Computed values

[r2SCAN+rVV10] K3Ac2NpS6 (potassium actinium neptunium sulfide) [C2/m, no. 12]: mean electron effective mass = 0.64 electron masses